{"formula": "Ru2Co2PtAl5", "sg": "P4mm", "case": "neutral Co vacancy (14-fold site), 40-atom cell", "xc": "r²SCAN+rVV10", "remark": "doubtful", "cell spin magnetic moment [Bohr magnetons]": 2.859, "largest atomic spin magnetic moment [Bohr magnetons]": 0.808}
{"formula": "tetragonal CuGa3As2Se2", "sg": "No. 115", "case": "Co_Cu center, on 1 of 4 sublattice sites", "xc": "GAM", "cell spin magnetic moment [Bohr magnetons]": 2.073, "largest atomic spin magnetic moment [Bohr magnetons]": 1.851}